Task: estimate the LDA result for ordered FeTe$_{1.75}$S$_{0.25}$ (R3, #146) (remark: doubtful: it includes the strain energy of another functional's geometry).
Answer: energy of mixing from FeTe2 and FeS2 in the Pa-3 structure 70.36 meV/atom

Task: estimate the LDA result for ordered FeTe$_{0.25}$S$_{1.75}$ (R3, #146) (remark: doubtful: it includes the strain energy of another functional's geometry).
Answer: energy of mixing from FeTe2 and FeS2 in the Pa-3 structure 93.53 meV/atom